First-principles data

Q: What does HSE06+D3 give for Cu2BeGeTe4 (I-42m)?
A: The formation energy is -0.18 eV per atom.

Task: estimate the r2SCAN result for LiIr3 (P63/mmc).
Answer: formation energy 0.03 eV per atom

Q: What does r2SCAN give for ThP2 (Pnma)?
A: The formation energy is -1.24 eV per atom.

Q: What does r2SCAN+U give for PtCrSbO6 (P42nm)?
A: The formation energy is -1.57 eV per atom.

When V3Ge (cubic, Pm-3n) is measured, the formation enthalpy is -141.2 kJ/mol (298 K).
Task: estimate the r2SCAN result for A15 V3Ge (no spin).
Answer: formation energy -0.38 eV per atom

Q: What does r2SCAN give for Zr8N5 (P-4m2)?
A: The formation energy is -1.52 eV per atom.

Q: What does r2SCAN give for Nb3N2 (Immm)?
A: The formation energy is -1.07 eV per atom.

Task: estimate the r2SCAN result for CrTiO4 (P21/c).
Answer: formation energy -2.72 eV per atom

Q: What does r2SCAN+rVV10 give for Rb3DyO3 (C2/m)?
A: The formation energy is -2.14 eV per atom.

In the lab, P (red) shows a formation enthalpy of -17.6 kJ/mol (298.15 K).
Q: What does r2SCAN+rVV10 give for P (C2/m)?
A: The formation energy is 0.17 eV per atom.

As measured, Sb2O5 (C2/c) has a formation enthalpy of -1.44 eV/atom (298 K).
Q: What does r2SCAN give for Sb2O5 (C2/c)?
A: The formation energy is -1.42 eV per atom.

Q: What does r2SCAN give for MnFe2Co (Fm-3m)?
A: The formation energy is 0.04 eV per atom.